{"compound": "BaCaIP", "space_group": "R3m", "method": "PET-OMat-S+D3(BJ) (machine-learned potential)", "VRH shear modulus G [GPa]": 19.28, "VRH Young's modulus [GPa]": 48.20, "elastic stiffness coefficient c11 [GPa]": 60.51, "elastic stiffness coefficient c12 [GPa]": 17.30, "elastic stiffness coefficient c13 [GPa]": 20.37, "elastic stiffness coefficient c33 [GPa]": 52.27}
{"compound": "As2BeCs4", "space_group": "R-3m", "method": "PET-OMat-S (machine-learned potential)", "VRH shear modulus G [GPa]": 5.82, "VRH Young's modulus [GPa]": 14.93, "elastic stiffness coefficient c11 [GPa]": 19.58, "elastic stiffness coefficient c12 [GPa]": 8.56, "elastic stiffness coefficient c13 [GPa]": 4.82, "elastic stiffness coefficient c33 [GPa]": 28.13}
{"compound": "SnSb2O6", "space_group": "C2/c", "method": "PET-OMAD-S (machine-learned potential)", "VRH shear modulus G [GPa]": 56.54, "VRH Young's modulus [GPa]": 141.7, "Poisson's ratio (Voigt–Reuss–Hill average)": 0.253, "longitudinal sound velocity v_l (polycrystalline) [km s⁻¹]": 5.096, "transverse elastic wave velocity in the polycrystal [km s⁻¹]": 2.931, "Debye temperature derived from elastic moduli [K]": 413.8}
{"compound": "K3CrMo2O6", "space_group": "C2/m", "method": "PET-OMat-S (machine-learned potential)", "remark": "not the ground state; doubtful: it relaxed to a cell whose proportions differ from the given one's by over 8%", "VRH shear modulus G [GPa]": 56.82, "VRH Young's modulus [GPa]": 142.3, "Poisson's ratio (Voigt–Reuss–Hill average)": 0.252, "longitudinal sound velocity v_l (polycrystalline) [km s⁻¹]": 6.150, "transverse elastic wave velocity in the polycrystal [km s⁻¹]": 3.539, "Debye temperature derived from elastic moduli [K]": 486.1}
{"compound": "BaBr5ClPb2", "space_group": "Cm", "method": "PBEsol", "VRH shear modulus G [GPa]": 6.91, "VRH Young's modulus [GPa]": 18.59, "Poisson's ratio (Voigt–Reuss–Hill average)": 0.345, "longitudinal sound velocity v_l (polycrystalline) [km s⁻¹]": 2.369, "transverse elastic wave velocity in the polycrystal [km s⁻¹]": 1.152}
{"compound": "ScCuPb", "space_group": "F-43m", "method": "PET-MAD-S 1.6 (machine-learned potential)", "VRH shear modulus G [GPa]": 44.24, "VRH Young's modulus [GPa]": 111.5, "elastic stiffness coefficient c11 [GPa]": 131.2, "elastic stiffness coefficient c12 [GPa]": 50.95, "elastic stiffness coefficient c44 [GPa]": 47.23, "Poisson's ratio (Voigt–Reuss–Hill average)": 0.261}
{"compound": "Na8S3Se", "space_group": "Pm-3m", "method": "PET-OMAD-S (machine-learned potential)", "VRH shear modulus G [GPa]": 15.73, "VRH Young's modulus [GPa]": 39.89, "Γ-point frequency of the computational cell's topmost phonon branch [1/cm]": 236.4, "ΔH_mix relative to Na2S (Fm-3m) and Na2Se (Fm-3m) [meV atom⁻¹]": 3.063, "Poisson's ratio (Voigt–Reuss–Hill average)": 0.268, "longitudinal sound velocity v_l (polycrystalline) [km s⁻¹]": 4.864}
{"compound": "Al2OY6", "space_group": "Fm-3m", "method": "SevenNet-l3i5 (machine-learned potential)", "VRH shear modulus G [GPa]": 19.57, "VRH Young's modulus [GPa]": 52.66, "elastic stiffness coefficient c11 [GPa]": 71.77, "elastic stiffness coefficient c12 [GPa]": 49.17, "elastic stiffness coefficient c44 [GPa]": 28.28, "Poisson's ratio (Voigt–Reuss–Hill average)": 0.345}
{"compound": "Cs2Li2MgS4Zn", "space_group": "C222", "method": "PBE0", "VRH shear modulus G [GPa]": 18.72, "VRH Young's modulus [GPa]": 46.26, "Γ-point frequency of the computational cell's topmost phonon branch [1/cm]": 448.7, "ΔH_mix relative to CsLiMgS2 (I-4m2) and CsLiZnS2 (I-4m2) [meV atom⁻¹]": 2.140, "Poisson's ratio (Voigt–Reuss–Hill average)": 0.235, "longitudinal sound velocity v_l (polycrystalline) [km s⁻¹]": 3.973}
{"compound": "F2FeO2Pb2", "space_group": "I4/mmm", "method": "PET-OMat-S (machine-learned potential)", "VRH shear modulus G [GPa]": 30.01, "VRH Young's modulus [GPa]": 80.88, "elastic stiffness coefficient c11 [GPa]": 134.0, "elastic stiffness coefficient c12 [GPa]": 92.99, "elastic stiffness coefficient c13 [GPa]": 56.69, "elastic stiffness coefficient c33 [GPa]": 123.3}
{"compound": "AgHg2AlSe2S2", "space_group": "Cm", "method": "PET-MAD-S 1.6 (machine-learned potential)", "VRH shear modulus G [GPa]": 11.72, "VRH Young's modulus [GPa]": 32.10, "Poisson's ratio (Voigt–Reuss–Hill average)": 0.370, "longitudinal sound velocity v_l (polycrystalline) [km s⁻¹]": 3.026, "transverse elastic wave velocity in the polycrystal [km s⁻¹]": 1.376, "Debye temperature derived from elastic moduli [K]": 157.1}
{"compound": "Bi2KLi2Rb3", "space_group": "Pm", "method": "PBEsol", "VRH shear modulus G [GPa]": 6.84, "VRH Young's modulus [GPa]": 17.47, "Γ-point frequency of the computational cell's topmost phonon branch [1/cm]": 410.5, "ΔH_mix relative to Rb2LiBi (Cmcm) and K2LiBi (Cmcm) [meV atom⁻¹]": 1.978, "Poisson's ratio (Voigt–Reuss–Hill average)": 0.276, "longitudinal sound velocity v_l (polycrystalline) [km s⁻¹]": 2.396}